α-cristobalite SiO₂(101) slab bearing 4.9 single silanols (≡Si-OH) per square nanometer of surface, band of the O-H stretch of hydrogen-bonded OH bonded to Si (the 2nd highest in wavenumber of 3 such; one mode per cell) at the reacting site after the step O-SiMe3* + Sn(NMe2)4 → O-Sn(NMe2)3* + SiMe3(NMe2) (earlier: SiMe3(NMe2) binds at O-H and loses NMe2 as HNMe2), 1.6 nm² cell by r²SCAN+rVV10 (remark: such values missed their lab check in r2SCAN+rVV10; the product may have lower forms) => vibrational frequency in the harmonic approximation 3216 cm-1, vibrational wavenumber in the harmonic approximation with hydrogen exchanged for deuterium 2352 cm-1